DFT results

r²SCAN predicts that a Be_Sn center in Ti5Sn3 in No. 193 (1 in 12) has an electronic DOS in a window of about ±0.4 eV centered on the Fermi energy of 0.801 states/eV per atom.
HISS predicts that a neutral Rh vacancy (site 3 of 3) in Mo2IrRh5 in Amm2 (32-atom cell) has an electronic DOS in a window of about ±0.4 eV centered on the Fermi energy of 0.537 states/eV per atom.
HSE12 gives Ti2SiGe3 in No. 21 an electronic DOS in a window of about ±0.4 eV centered on the Fermi energy of 0.261 states/eV per atom.
r2SCAN+SOC gives ZrTaW4 in No. 186 an electronic DOS in a window of about ±0.4 eV centered on the Fermi energy of 0.578 states/eV per atom.
optB88-vdW gives Au substituting for Ag in Ba3Ag2 in R-3 (1 in 12) an electronic DOS in a window of about ±0.4 eV centered on the Fermi energy of 0.875 states/eV per atom.
r²SCAN gives a V_Pd^0 center (10-fold site) in ScPd7As2 in No. 139 (30-atom cell) an electronic DOS in a window of about ±0.4 eV centered on the Fermi energy of 0.377 states/eV per atom.
GGA-PBEsol gives a Mg_Ti center (site 1 of 2) in Ti4CrAlC2 in No. 187 (25% Mg) an electronic DOS in a window of about ±0.4 eV centered on the Fermi energy of 0.587 states/eV per atom, a near-EF spin polarization of -0.61 %, a net magnetic moment of the simulation cell (spin only) of 2.174 μ_B and a largest atomic spin magnetic moment of 2.366 μ_B.
rev-vdW-DF2 predicts that a Mo_W center (site 2 of 2) in TaW3Se8 in No. 187 (1 in 9) has an electronic DOS in a window of about ±0.4 eV centered on the Fermi energy of 0.234 states/eV per atom.